First-principles data

compound & symmetry & system & functional & remark & result \\
\hline
Ba2ThAg2Se5 & C2/m & (010) surface, 6.5 Å film & r²SCAN+SOC & doubtful: it includes the strain energy of another functional's geometry & surface energy 0.75 J/m² \\
CaIrO3-type NaZnF$_{3}$ & - & neutral H at an interstitial site, 30-atom supercell & LMBJ & doubtful & net spin moment of the cell 1 μB \\
CaPt$_{2}$Zn & C2/m & neutral vacancy on the Zn sublattice (site 1 of 2), 36-atom supercell & HISS & - & density of states within about 0.4 eV of the Fermi level 0.294 states/eV per atom \\
Sc2HfGe2 & P4/mbm & (100) surface, 7.1 Å film & HSEsol & - & work function 3.72 eV \\
H$_{8}$CdCuO$_{4}$Cl$_{4}$ & P$\bar{1}$ & - & DD-RSH-CAM & doubtful & calculated widest gap near the Fermi level 6.481 eV \\
Ni8BC3 & P422 & - & BEEF-vdW & - & density of states within about 0.4 eV of the Fermi level 0.588 states/eV per atom \\
kesterite-type Cu$_{2}$ZnGeTe$_{4}$ & - & Ca incorporated on the Cu sublattice (site 2 of 2), site fraction 1/8 & PET-MAD-S 1.6 (machine-learned potential) & - & substitution energy -1.99 eV \\
ScAgSe$_{2}$ & P$\bar{3}$m1 & Hf incorporated on the Sc sublattice, site fraction 1/9 & HSE06 & - & calculated widest gap near the Fermi level 1.413 eV; calculated gap between filled and empty levels 0.000 eV \\
InBi & P$\bar{6}$m2 & - & GGA-PBEsol & - & density of states within about 0.2 eV of the Fermi level 0.513 states/eV per atom; mean Fermi velocity 10.82 10⁵ m/s \\
Ba$_{2}$Pt$_{5}$Ga$_{4}$ & Fmmm & Cd incorporated on the Ga sublattice, site fraction 1/12 & rev-vdW-DF2 & - & density of states within about 0.4 eV of the Fermi level 0.385 states/eV per atom \\
Sr$_{2}$CoTcO$_{6}$ & I4/m & (100)-oriented surface, 8.2 Å slab & r²SCAN & not the ground state & largest spin moment on one atom 2.703 μB \\
4H-AgI & - & nanosheet, 3 monolayers & HSE06+D3 & - & cleavage energy 0.18 J/m² \\
SnGeSeTe & R3m & neutral Te antisite on the Se site, 28-atom supercell & r²SCAN & - & mean outward shift of the defect site's first shell of neighbours 0.074 Å; largest shift of a host atom 0.129 Å \\
Sr$_{2}$Sn$_{2}$Bi & Cmmm & (110)-oriented surface, 4.4 Å slab & GGA-PBEsol & - & work function 3.41 eV \\
Cs2WBr6 & Fm-3m & (111) surface, 18.3 Å film & BEEF-vdW & - & work function 4.25 eV \\
Hf2ZrPd4Si4 & Immm & - & HISS & - & calculated band gap 0.00 eV \\
Nb$_{5}$Se$_{4}$ & I4/m & Au incorporated on the Nb sublattice (12-fold site), site fraction 1/15 & GGA-PBEsol & - & density of states within about 0.4 eV of the Fermi level 0.542 states/eV per atom \\
AgHg$_{2}$I$_{5}$ & P1 & neutral Hg antisite on the I site (site 4 of 5), 32-atom supercell & optB88-vdW & - & calculated widest gap near the Fermi level 0.838 eV; calculated gap between filled and empty levels 0.000 eV \\
YCuAl & P$\bar{6}$2m & neutral vacancy on the Cu sublattice (next to 3 Al and 6 Y), 27-atom supercell, referenced to the pure elements & LDA & doubtful: it includes the strain energy of another functional's geometry & defect formation energy 1.18 eV \\
Ni3Si4 & C2/m & (010) surface, 5.4 Å film & GGA-PBEsol & - & calculated band gap 0.00 eV \\
Ni$_{4}$SnSiO$_{8}$ & F$\bar{4}$3m & - & rSCAN & doubtful: it includes the strain energy of another functional's geometry & energy of mixing from Ni2SiO4 and Ni2SnO4 in the Fd-3m structure 22.87 meV/atom \\
LaPt2Zn2 & I4/mmm & - & HISS & - & density of states within about 0.2 eV of the Fermi level 0.356 states/eV per atom \\
CaSc$_{2}$Pd$_{2}$ & P4/mbm & (100)-oriented surface, 11.7 Å slab & r²SCAN & - & mean distance to the nearest neighbour 2.739 Å; distance between the film's outermost nuclei 9.754 Å; shortest distance between two atoms 2.638 Å \\
B5P2As2Sb & R3m & Si substituting for As (site 2 of 2), 1 in 6 & WC & doubtful: it includes the strain energy of another functional's geometry & substitution energy 0.48 eV \\